Calculated properties

crystal & space group & system & method & lowest optical phonon at the zone centre (negative if imaginary) [cm⁻¹] \\
\hline
GaAl$_{3}$N$_{3}$As & #156 & -2.4% equibiaxial strain in (0001), other strain components zero & hybrid DFT (HSE06) & 46.75 \\